Computed values

| Compound | Space group | Method | Result |
|---|---|---|---|
| Co2NbLuSb2 | I-42d, no. 122 | DFT-PBE | calculated density 9.26 g/cm^3; energy of cohesion 5.01 eV per atom |
| Fe3CuLi4O8 | R-3m, no. 166 | r2SCAN+U | calculated density 4.46 g/cm^3; formation energy with respect to competing phases 32 meV per atom |
| ZrRb2S3 | Cmcm, no. 63 | DFT-PBE | calculated density 3.11 g/cm^3; formation energy with respect to competing phases -140 meV per atom; energy of cohesion 4.33 eV per atom |
| SnSr2Na4As4 | P63cm, no. 185 | r2SCAN+rVV10 | calculated density 3.70 g/cm^3; formation energy with respect to competing phases 3 meV per atom; energy of cohesion 3.01 eV per atom |